Simulation summary

ZrVCu2Ge4 in P4mm by DFT-r2SCAN -> K_0 133 GPa
TaNbRu4Co2 in Pmm2, no. 25 by SevenNet-0 (machine-learned potential) -> K_0 238 GPa
Al8P7As in Fmm2 by DFT-r2SCAN -> K_0 89 GPa
Ta7Co in Im-3m, no. 229 by PET-OMat-S (machine-learned potential) -> K_0 190 GPa